{"compound": "bond-switching model of amorphous SiO2 at normal density", "system": "one Ne atom, single-cell bottleneck in a ring containing 8 silicon and 8 oxygen atoms, center-to-nearest-atom distance 2.15 Å in the pristine glass, closest approach 2.43 Å between Ne and O", "method": "PBE0-D3(BJ) on r2SCAN+rVV10 geometries", "remark": "the same calculation in r2SCAN+rVV10 missed its lab check on average over such films; the glass is a bond-switching model", "energy barrier for permeation from the gas phase to the highest saddle point on the most favourable path through the glass [eV]": 0.50, "diffusion energy barrier ΔE_diff (top of the easiest pathway through the glass, with the lowest-energy site as zero) [eV]": 0.60}
{"compound": "porous low-k organosilicate glass (SiCOH) with two methyl groups per three Si atoms (simulated as Si27C18O45H54)", "system": "one Kr atom, diffusion bottleneck in a single cell, its center 2.56 Å from the closest atom of the guest-free glass, closest contact d(Kr–H) = 2.92 Å", "method": "r2SCAN on r2SCAN+rVV10 geometries", "remark": "not checked against measurements; the glass is a bond-switching model", "energy barrier for permeation from the gas phase to the highest saddle point on the most favourable path through the glass [eV]": 0.05, "diffusion energy barrier ΔE_diff (top of the easiest pathway through the glass, with the lowest-energy site as zero) [eV]": 0.13}